At the DFT-r2SCAN level, Co1 Na2 S2 (space group Ibam) shows a net spin moment of 0.00 μB per atom.
At the DFT-r2SCAN level, Ca2 Eu1 O6 Sb1 (space group Pc) shows a net spin moment of 0.60 μB per atom.